## Ir₃VTi₂ (Pmmm)
r²SCAN results
resistivity times mean free path along worst axis: 21.4 ×10⁻¹⁶ Ω m²
spin polarisation of current: -8 %

## Hf3Ni2PdAl3 (P-62m)
r²SCAN results
resistivity times mean free path along worst axis: 114 ×10⁻¹⁶ Ω m²

## SnZn₂La₃ (P-3m1)
r²SCAN results
resistivity times mean free path along worst axis: 33.0 ×10⁻¹⁶ Ω m²

## Cu₇Te₄ (P-3m1)
r²SCAN results
resistivity times mean free path along worst axis: 108 ×10⁻¹⁶ Ω m²